crystal  symmetry  method  energy of formation [eV/atom]
HfZr3N4Se2  Cm  DFT-HSE06  -1.78